Calculated properties

nickel monoaluminide (space group Pm-3m), zinc atoms randomly occupying aluminum lattice sites, 6.1 defects per 100 lattice sites, i.e. 12% of the Al sublattice, static lattice, directionally averaged by PBEsol + Kubo-Greenwood → ρ_res 2.5 μΩ-cm, specific residual resistivity of the defects ρ_0/c 0.41 μΩ cm per % of sites
rhodium aluminide (space group Pm-3m), tungsten atoms randomly occupying rhodium lattice sites, 11.8 defects per 100 lattice sites, i.e. 24% of the Rh sublattice, static lattice, directionally averaged by PBEsol + Kubo-Greenwood → ρ_res 153 μΩ-cm, specific residual resistivity of the defects ρ_0/c 13 μΩ cm per % of sites